First-principles data

With DD-PBE0 on HSE06 geometries, we obtain for interstitial Zr in monoclinic ZrO2 in P21/c (charge +1, spin 1/2, about C1 symmetry, nucleus: Zr with 7 O at 2.05 to 2.28 Å, 5.32 Å from the atom with the most spin) (remark: not checked against measurements) a CQ(⁹¹Zr) of -27.5 MHz. Calculations on a vacancy of O next to interstitial H in HfZrO4 in Pc (polar orthorhombic phase, Hf and Zr in alternate (001) planes, charge -2, spin 1/2, on the O site with 1 Hf and 2 Zr at a mean 2.11 Å, about C1 symmetry, nucleus: Zr with 1 H at 2.10 Å and 6 O at 2.10 to 2.75 Å, 3.17 Å from the atom with the most spin) with PBEsol on HSE06 geometries (remark: not checked against measurements) yield a CQ(⁹¹Zr) of 27.0 MHz.